Calculated properties

hafnon (hafnium(IV) silicate), vacant Si site complexed with a Ti atom occupying a Hf lattice site, lowest-energy configuration for each charge state by HSE06 (remark: the supercell may bias an open shell's anisotropy; not checked against measurements) → lowest diagonal component of the elastic dipole tensor in its principal axes, for charge state -3 and a Fermi level at the valence band edge (positive if it swells the crystal) 7.7 eV, middle eigenvalue of the elastic dipole tensor, charge state -3, E_F at the valence band maximum (positive for lattice expansion) 8.3 eV, most positive principal value of the elastic dipole tensor for charge state -3, Fermi level pinned at the VBM (positive for an expansive defect) 19.2 eV
AlN (aluminium nitride), N self-interstitial complexed with the N self-interstitial, charge -1, spin 1/2, about C1 symmetry, nucleus: N with 4 Al at 1.82 to 1.95 Å, 2.39 Å from the atom with the most spin by PBEsol on HSE06 geometries → ¹⁴N isotropic hyperfine coupling constant 6.84 MHz, ¹⁴N anisotropic hyperfine constant b (A∥ = a + 2b) 2.93 MHz, ¹⁴N NQCC -1.07 MHz, integrated spin magnetization in the atom's Voronoi volume 0.057 electrons
gaseous GeCl3(NC4H8), name: trichloro(pyrrolidino)germane by G0W0@ωB97X-D3(BJ)//ωB97X-D3(BJ) (remark: not checked against measurements) → ionisation energy of occupied level 18, counted from the highest, degenerate levels grouped 23.7 eV, ionisation energy of occupied level 19, counted from the highest, degenerate levels grouped 24.4 eV, ionisation energy of occupied level 20, counted from the highest, degenerate levels grouped 25.0 eV, ionisation energy of occupied level 21, counted from the highest, degenerate levels grouped 26.2 eV, ionisation energy of occupied level 22, counted from the highest, degenerate levels grouped 28.7 eV
Pbcn-phase HfO2 supercell with substitutional doping of 3.12 Y per 100 cations and 1.56 H per 100 anions, zero stress, one Hf31YO63H special quasirandom structure (SQS) by r2SCAN (remark: not checked against measurements) → E − E_Pca2_1 31.4 meV per formula unit
reaction HfCp2Cl2* → Hf(cyclo[CCHCHCHCH])CpCl2* + H* on Hf/N-terminated HfN(100) by harmonic transition-state theory on r2SCAN+rVV10//rev-vdW-DF2 (remark: the same calculation in rev-vdW-DF2 missed its lab check on barriers; the barrier may be too low, as DFT didn't follow the whole path) → log10 of the rate constant of the forward reaction in s⁻¹ at 200 °C 10.3, log10 of the rate constant of the forward reaction in s⁻¹ at 300 °C 10.6, log10 of the rate constant of the forward reaction in s⁻¹ at 400 °C 10.8, log10 of the reverse rate constant in s⁻¹ at 300 °C, per site at unit coverages -8.1, base-10 logarithm of the reactive sticking coefficient at 300 °C 0.0
zinc-blende ZnS(110) at one H2S per top Zn, of which 1/3 have split into SH and H, surface S atom (bonded to 2 H; donating an H bond to S; 1.9 Å above the adsorbate-free surface's top heavy atom) beside reacted HCl (split into Cl (on Zn) and H (on S)), surface coverage 0.82 nm⁻² by PBEsol ΔSCF on r2SCAN+rVV10 geometries (remark: its lab check passed, but had no case like this; the surface is metastable, as it has a lower form; other products may be lower) → S 2p3/2 core-level binding energy (CLBE, from the surface's pre-adsorption vacuum level, aligned to one measured peak) 167.91 eV, S 2p3/2 core-level shift with respect to the substrate line 1.43 eV
gaseous SnF2(OH)2, name: difluorodihydroxotin by binary-encounter-Bethe (BEB) theory on G0W0 levels//ωB97X-D3(BJ) (remark: this method missed its lab check) → maximum total electron ionization cross section σ_max 9.18 Å²
a-In–Ga–Zn–O with cation ratio In:Ga:Zn = 5:1:3, O atom (bonded to 2 In and 2 Zn; 3.98 Å from the defect) at interstitial H (charge -1; as a hydroxyl; nearest metals Zn at 2.6 Å, Zn at 2.6 Å, In at 2.6 Å, In at 2.6 Å and Ga at 2.7 Å) by r2SCAN (remark: not checked against measurements; a learned potential made the glass; metals trap two of the electrons, and in HSE06 such forms are almost never as stable as charge +1; includes a lasting rearrangement of the glass; without the cell's charged background, about 0.2 eV higher per unit of positive charge; with the core hole its sign may differ) → initial-state O 1s core-level binding energy shift relative to the O average in the defect-free film -0.06 eV, initial-state O 1s core-level binding energy shift relative to the same atom in the defect-free structure 0.01 eV
W (wolfram) (Pm-3n, No. 223), vacancy-mediated migration of Ni, W-site substitutional–vacancy pair, vacancy also on the W site by PBEsol on r2SCAN geometries (remark: not checked against measurements) → barrier to migration parallel to the (001) plane 2.87 eV, upper bound on the barrier to 3D long-range migration, E_m 2.91 eV, energy of the highest solute–vacancy exchange transition state above the lowest-energy solute–vacancy pair 2.84 eV, solute–vacancy binding energy (positive = attractive) 0.11 eV
O_i near the m-ZrO2(001)/a-SiO2 interface, z = 4.1 Å into a-SiO2 (z = 0 at interface 1), nearest bonded atoms 2 Si at q = 0 and 2 Si at q = -2 by TASK (remark: one site in one model; includes a wider rearrangement of the stack; the defect moves or rebonds away from this site; not converged with the cell's size; its depth differs with its charge; the same calculation in HSE06 missed its lab check) → 0/-2 transition energy with respect to the valence-band top of monoclinic ZrO2 2.28 eV
GaF3(01-12) at its sixfold site, reaction Ga(OCH3)* + F* + Si(CH3)3(OCH3)(g) → Ga(OCH3)2* + SiF(CH3)3(g) at a top Ga atom (originally bonded to 6 F), 2.01 nm² cell by rev-vdW-DF2//r2SCAN+rVV10 (remark: not checked against measurements; a state may be metastable) → energy of reaction for ligand uptake -0.56 eV
6-atom cobalt nucleus on the surface of monolayer MoTe2, lowest-energy structure found, unreacted with the surface by HSE06+D3(BJ)//r2SCAN+rVV10 (remark: the same calculation in r2SCAN+rVV10 missed its lab check; an atom lies within the surface; includes the cost of raising sunken adatoms to the surface; a larger cell may hold a lower, longer shape; rests on an intact structure that is metastable against reacting with the surface; the flat form isn't level) → cluster binding energy per atom vs. separated adatoms on the surface (positive = bound) -0.42 eV
gas-phase oxidative-addition pathway from Pt(CH3)2(CO)2 + Cl2 to Pt(CH3)2Cl2(CO)2 by PBE0-D3(BJ)//ωB97X-D3(BJ) (remark: the same calculation in ωB97M-V missed its lab check on transition metals' reaction enthalpies) → ΔH_rxn at 298 K -140.9 kJ mol⁻¹
amorphous In-Ga-Zn oxide (In:Ga:Zn = 1:4:1), Ga atom (bonded to 5 O; to 4 O without the defect; 3.71 Å from the defect) at an O vacancy holding one H (charge -1; as H on metal; the missing O was bonded to 2 Ga; nearest metals Ga at 1.9 Å, Ga at 2.3 Å, Zn at 2.6 Å, Ga at 2.9 Å and Zn at 3.0 Å) by HSE06 on r2SCAN geometries (remark: such values missed their lab check; a learned potential made the glass; metals trap two of the electrons, and in HSE06 such forms are almost never as stable as charge +1) → C_Q(⁷¹Ga) 15.4 MHz
wurtzite GaN (P63mc), Cd on Ga's site next to a vacancy of N, charge +1, spin 1/2, about Cs symmetry, nucleus: Ga with 4 N at 1.93 to 1.98 Å, 5.45 Å from the atom with the most spin, mean of 2 alike by DD-PBE0 on HSE06 geometries (remark: this charge is never the stable one; rough, as it's sensitive to the k-mesh; the isotropic part lacks core polarization) → A_iso(⁶⁹Ga) 18.9 MHz, axial hyperfine coupling constant b of ⁶⁹Ga (with A∥ = a + 2b) 1.78 MHz
CH2OH(ads) on Ir(111) with an initial EtCp coverage of 1.9 per nm², slab area 1.61 × 10⁻¹⁴ cm² per cell by rev-vdW-DF2 → shortest C-Ir distance (adsorbate C, surface Ir) 2.09 Å, C–H bond length in the adsorbate 1.10 Å, C–O bond length in the adsorbate 1.47 Å, O–H bond length in the adsorbate 0.99 Å
luzonite Ga3AlAs4 (P-43m), Mo on Al's site, an ordered alloy by r2SCAN (remark: the spin is unsure) → no. of unpaired e⁻ (charge +1) 2, no. of unpaired e⁻ (charge -1) 0.0, m_loc(Mo), q = +1, PAW-sphere projection 1.71 μB
amorphous In-Ga oxide (In:Ga = 1:2), O atom (bonded to 3 Ga at 1.85 to 1.99 Å), defect-free, quenched sample 3 by LAK on r2SCAN geometries (remark: such values missed their lab check; a learned potential made the glass) → C_Q(¹⁷O) 4.20 MHz
surface reaction Al(C2H5)3I* → Al(C2H5)3* + I* over η2-CuAl(001) (Al/Cu termination, b < c < a setting) by optB88-vdW//rev-vdW-DF2 (remark: this method puts whole depositions too far uphill) → reaction energy relative to isolated adsorbed species, without coadsorbate interactions -0.29 eV
a bilayer of SnSSe (S-Sn-Se from the bottom) on PtSe2 in AbC BcA stacking, sites lettered from the bottom, anions in capitals, strained to a common lattice by HSE06 on r2SCAN+rVV10 geometries (remark: not checked against measurements) → theoretical bandgap energy 1.00 eV
(CH3)3CNH2 adsorbed on Mo(110) precovered with 10.7 CO per nm², 1.12 nm² cell by rev-vdW-DF2 (remark: this method missed its lab check on clean surfaces) → adsorption energy E_ads (negative = bound) -0.39 eV
the aqueous cleavage of the Si-O bond of Si(OH)2F-OSi(OH)3 (a cluster model of SiO2) by F⁻, 1 further explicit water, etchant at 1 mol/L, associative path by PBE0-D3(BJ)/SMD//B3LYP-D4 (remark: this method missed its lab check; the change with temperature is unreliable; with so few waters the barrier may be far off) → lg(k/s⁻¹) per bond from Eyring theory at 80 °C and c(etchant) = 1 mol/L 3.1
H_i in a-In-Al-O (In:Al = 2:1), Fermi level at the conduction band edge, relative to ½H2 by HISS (remark: a learned potential made the glass; not checked against measurements) → standard deviation of the formation energy over sites, charge state +1 0.17 eV, formation energy standard deviation across sites (charge -1, -1 state restricted to the hydride) 0.29 eV
ordered Hf0.5Zr0.5O2 (Pc, No. 7), H interstitial defect complexed with an Y atom occupying a Hf lattice site, polar orthorhombic phase, Hf and Zr in alternate (001) planes, charge -2, atom: Y with 7 O at 2.23 to 2.43 Å and 1 H at 2.38 Å, part of the defect by HSE06 ΔSCF on r2SCAN geometries (remark: such values missed their lab check, which had only other elements) → Y 3d core-level binding energy shift relative to substitutional Y on the Hf site in charge state -1 0.11 eV
the aqueous cleavage of the Si-Br bond of Si(SiH3)3-Br (a cluster model of silicon after a halogen's etch) by water, no further explicit waters, etchant at 1 mol/L, direct path with no adduct by ωB97M-V/C-PCM//B3LYP-D4 (remark: this method missed its lab check; no saddle was found, so a constrained structure stands in for it) → ΔG‡ relative to separated reactants (Si-O forming, Si-Br breaking, 25 °C) 93.6 kJ mol⁻¹
(11-20)-oriented 4H-SiC with an otherwise H-saturated surface, reaction SiCl3CH3(g) → SiCl2CH3* + Cl* (dissociative adsorption; SiCl2CH3 goes to the C atom and Cl to the Si atom) at two bonded surface atoms (bare Si and bare C), simulation box cross-sectional area: 1.07 nm2 by r2SCAN+rVV10 (remark: charges from the smooth valence density) → total Bader charge of the atoms that came from the gas, at the transition state -0.18 e, total Bader charge of the atoms that came from the gas, with the products adsorbed -0.16 e
amorphous In-Ga oxide (In:Ga = 2:1), Ga atom (bonded to 4 O; 3.95 Å from the defect) at an O vacancy holding one H (charge +1; as H on metal; the missing O was bonded to 4 In; nearest metals In at 2.1 Å, In at 2.1 Å, In at 2.4 Å, In at 2.5 Å and Ga at 3.4 Å) by r2SCAN (remark: not checked against measurements; a learned potential made the glass; without the cell's charged background, about 0.2 eV higher per unit of positive charge; with the core hole its sign may differ) → initial-state Ga 1s core-level binding energy shift relative to the Ga average in the defect-free film -0.14 eV, initial-state Ga 1s core-level binding energy shift relative to the same atom in the defect-free structure 0.35 eV
LiNbO3-type lithium metatantalate, Ce atom occupying a Ta lattice site by r2SCAN → d_min(Ce–O), q = +3 2.09 Å, cerium displacement from the lattice site in the +3 charge state 0.23 Å, d_min(Ce–O), q = +1 2.09 Å, cerium displacement from the lattice site in the +1 charge state 0.19 Å, d_min(Ce–O), q = -1 2.14 Å, cerium displacement from the lattice site in the -1 charge state 0.06 Å
Ru (elemental ruthenium) (Fm-3m, No. 225), under uniaxial tension along [211], all other stress components relaxed by r2SCAN (remark: past the first instability in r2SCAN) → bond length d of the most stretched Ru–Ru pair at a tensile strain of 20% 3.064 Å, bond length d of the most stretched Ru–Ru pair at a tensile strain of 21.2% 3.090 Å, bond length d of the most stretched Ru–Ru pair at a tensile strain of 22.5% 3.115 Å
non-crystalline In-Zn oxide of metal composition In:Zn = 5:1, O atom (of those within 4 Å) whose 1s level changes most at an O vacancy (charge 0) by r2SCAN (remark: such values missed their lab check; a learned potential made the glass; most sites may ionize in a larger cell; some sites aren't minima in HSE06; some sites include a lasting rearrangement of the glass) → ¹⁷O C_Q magnitude (mean of 21 sites) 2.98 MHz, lowest absolute value of C_Q(¹⁷O) across 21 sites 0.65 MHz, max abs(C_Q) of ¹⁷O over 21 sites 5.48 MHz, 1σ spread in the magnitude of C_Q(¹⁷O) across 21 sites 1.51 MHz, site-averaged magnitude of C_Q for ¹⁷O coordinated to 2 In and 2 Zn (3 sites) 2.94 MHz, mean abs(C_Q) of ¹⁷O over 4 sites coordinated by 3 In 4.54 MHz
non-crystalline In-Zn oxide of metal composition In:Zn = 2:1, O atom (bonded to 4 In; 2.48 Å from the defect) at interstitial H (charge -1; as H on metal; nearest metals In at 1.7 Å, Zn at 1.8 Å, In at 2.1 Å, In at 3.3 Å and In at 3.4 Å) by HSE06 on r2SCAN geometries (remark: such values missed their lab check; a learned potential made the glass; usually not the lowest form at this charge) → C_Q(¹⁷O) -1.79 MHz
Al(CH3)3* → Al(CH3)2* + CH3* on Al-terminated θ-CuAl2(001) with 6.8 preadsorbed I atoms per nm², slab area 1.46 × 10⁻¹⁴ cm² per cell by RPBE//rev-vdW-DF2 (remark: the surface itself rearranges; the layer rearranges into a higher form than its reference, and a lower one may exist; only an estimate, as no saddle converged; the reactant is unbound in this method, so this means little) → E_TS − E_IS, with the adsorbed reactant as initial state 1.25 eV